monoclinic Ba5YO6 (C2/m, no. 12) / phonons alone in r2SCAN, at 300 K / mean free path of electrons at 300 K in r2SCAN, with any correction for spin-orbit coupling: 7.5 nm / phonon-limited resistivity at 300 K in r2SCAN, with any correction for spin-orbit coupling: 57.87 μΩ cm
Y3GaO6 (Cmc21) / r2SCAN+rVV10 / hydrostatic piezoelectric coefficient: 0.1 pC/N / least principal strain coefficient in a field along the polar axis: -0.8 pC/N / largest piezoelectric shear coefficient: 5.8 pC/N / largest coupling of a shear thickness vibration: 1.5 %
triclinic Fe13Pb2 (P-1, no. 2) / r²SCAN / shear modulus: 54 GPa / Young's modulus: 142 GPa
orthorhombic SrV2O5 (Pmmn, no. 59) / r2SCAN+DMFT at 600 K with no U on the anions / photon energy at which an insulator's absorption reaches 5 per μm by DMFT: 1.3 eV / solar absorptance of a 200 nm film by DMFT: 50.8 % / absorption coefficient at 633 nm by DMFT: 6.4 per μm / reflectance at 633 nm by DMFT: 14 %
rhombohedral Mn3Co4Ge (R-3m, no. 166), (10-11) surface / r²SCAN / surface energy: 2.35 J/m2
hexagonal Ti4GaN2 (P63/mmc, no. 194) / r²SCAN (remark: the magnetic order is undecided) / largest atomic moment: 0.21 μB / magnetisation: 0.00 T / size of the spin polarisation at Fermi level: 0.00 % / lead of parallel spins over the best other order: -2 meV per magnetic atom
monoclinic NaP2 (C2/m, no. 12) / r²SCAN / density: 2.21 g/cm³ / energy above competing phases: 15 meV/atom / cohesive energy: 3.02 eV/atom
monoclinic MgTiN2 (P2/c, no. 13) / r²SCAN / net moment: 0.00 μB/atom
monoclinic AgZnInSe3 (Cm, no. 8) / HSE / theoretical least direct gap: 0.92 eV / density: 5.49 g/cm³ / energy above competing phases: 19 meV/atom
rhombohedral calcium uranate / HSE / theoretical band gap: 3.89 eV
tetragonal FeIrO4 (I41md, no. 109), temperature: 300, mass of: Ir, mass: 55.9 / Boltzmann equation in r2SCAN+U, with Ir's mass set to 55.9 / mean width of the phonons, as a share of their frequency, at 300 K by the Boltzmann equation in r2SCAN+U, with one element's mass changed: 1.11 % / share of the lattice thermal conductivity that is tunnelling between modes at 300 K by the Boltzmann equation in r2SCAN+U, with one element's mass changed: 2.16 % / share of the heat-carrying phonons' scattering that is by four-phonon collisions at 300 K by the Boltzmann equation in r2SCAN+U, with one element's mass changed: 4.1 % / free path beyond which half of the heat is carried at 300 K by the Boltzmann equation in r2SCAN+U, with one element's mass changed: 60.3 nm
trigonal Ca7LaN3 (P3m1, no. 156) / r²SCAN / resistivity at 300 K of a square wire 8 nm wide in r2SCAN, with any correction for spin-orbit coupling: 38.9 μΩ cm / Drude lifetime of the electrons at 300 K in r2SCAN, with any correction for spin-orbit coupling: 44.3 fs / phonon-limited resistivity at 77 K by Ziman's formula in r2SCAN, with any correction for spin-orbit coupling: 2.79 μΩ cm / plasma energy in r2SCAN, with any correction for spin-orbit coupling: 2.35 eV / rise of the phonon-limited resistivity with temperature at 300 K in r2SCAN, with any correction for spin-orbit coupling: 0.380 % per K / ratio of the highest to the lowest resistivity by direction: 6.16
tetragonal RbInTe2 (I4/mcm, no. 140), temperature: 900, carriers: electrons, doping: 19 / r²SCAN / ratio of the best axis's peak power factor with electrons at 900 K by AMSET to the worst axis's at that doping: 2.5 / peak figure of merit with electrons at 900 K for an assumed lattice: 0.52 / electrons' deformation potential: 1.0 eV / electronic permittivity, as AMSET was given it: 6.4
trigonal TiAl4C4 (P-3m1, no. 164) / HSE06 with spin-orbit coupling / inversion energy by HSE06 (negative if inverted): 0.23 eV / band gap by HSE06 with spin-orbit coupling: 0.00 eV / topological band gap by HSE06: 0.00 eV
double perovskite Ca2MnReO6 / HSE / theoretical band gap: 1.40 eV
ordered inverse spinel zinc orthotitanate / r2SCAN, from the elastic constants / longitudinal sound speed of a polycrystal: 7.07 km/s / shear sound speed of a polycrystal: 3.50 km/s / Debye temperature from the elastic constants: 526 K
t-zirconia, (101) surface / r²SCAN / ionization energy: 7.26 eV
tetragonal ThAsTe (P4/nmm, no. 129), (001) surface / r²SCAN / work function: 4.44 eV
orthorhombic MnPdO4 (Cmmm, no. 65), (110) surface / r²SCAN / surface energy: 1.51 J/m2
CaRhCu (Pnma), start: r²SCAN / G0W0 from r2SCAN / lifetime of electrons at 2 eV by G0W0: 5.3 fs / inelastic mean free path of electrons at 2 eV by G0W0: 2.2 nm / lifetime of holes at 2 eV by G0W0: 1.7 fs / inelastic mean free path of holes at 2 eV by G0W0: 0.2 nm / inelastic mean free path of electrons at 5 eV by G0W0: 0.59 nm
orthorhombic CsDyZnTe3 (Cmcm, no. 63) / r²SCAN (remark: 4f moments left out) / net moment: 0.00 μB/atom
cubic bismuth ruthenate (Fd-3m, no. 227), wavelength: 633, thickness: 10 / GGA-PBEsol / least plasma energy over polarisations: 1.04 eV / ratio of the second-greatest to the greatest of the three principal plasma energies: 1 / width of the clear window above the lowest plasmon: 0.08 eV / reflectance at 633 nm: 27 % / plasmonic quality −ε1/ε2 at 633 nm: 0.37 / lightness L*: 43
ilmenite-type zinc metatitanate, carriers: electrons / HSE / least vertical distance from the electrons' band to the next, near its edge, in HSE06, up to 5 eV: 0.09 eV
CuPN2 (I-42d) / HSE / theoretical least direct gap: 3.60 eV
tetragonal TaMo4 (I4/m, no. 87), (341) surface / r²SCAN / surface energy: 3.20 J/m2
SrAl4O7 (C2/c) / r²SCAN / electronic permittivity: 2.66 / lowest optical vibration: 100 cm⁻¹ / highest vibration at Γ, with the longitudinal shift: 1016 cm⁻¹ / polar coupling factor 1/ε∞ − 1/ε0: 0.237
Ta2V2AuC3 (P63/mmc) / r²SCAN / energy of formation: -0.56 eV/atom
KSn4Se8 (R-3m) / r²SCAN / volume: 33.4 Å³/atom
tetragonal V4Pd5 (I4/mmm, no. 139) / r²SCAN / net moment: 0.00 μB/atom
olivine LiScGeO4, (101) surface / r2SCAN+U / surface energy: 1.09 J/m2
Y2O2S (P-3m1), temperature: 600 / Boltzmann equation in PET-MAD, on a structure that the potential relaxed and DFT didn't / share of the lattice thermal conductivity that is tunnelling between modes at 600 K by the Boltzmann equation in a learned potential: 3.29 % / share of the heat-carrying phonons' scattering that is by four-phonon collisions at 600 K by the Boltzmann equation in a learned potential: 7.8 % / free path beyond which half of the heat is carried at 600 K by the Boltzmann equation in a learned potential: 18.2 nm / lattice thermal conductivity along a at 600 K by the Boltzmann equation in a learned potential: 7.18 W/(m K) / lattice thermal conductivity along b at 600 K by the Boltzmann equation in a learned potential: 7.18 W/(m K) / lattice thermal conductivity along c at 600 K by the Boltzmann equation in a learned potential: 5.08 W/(m K)
NdPd3Se4 (Pm-3n) / r²SCAN / resistivity at 300 K of a square wire 8 nm wide in r2SCAN, with any correction for spin-orbit coupling: 118.6 μΩ cm / Drude lifetime of the electrons at 300 K: 9.2 fs / phonon-limited resistivity at 77 K by Ziman's formula in r2SCAN, with any correction for spin-orbit coupling: 18.33 μΩ cm / plasma energy in r2SCAN: 2.47 eV / rise of the phonon-limited resistivity with temperature at 300 K in r2SCAN, with any correction for spin-orbit coupling: 0.345 % per K / ratio of the highest to the lowest resistivity by direction in r2SCAN, with any correction for spin-orbit coupling: 1.00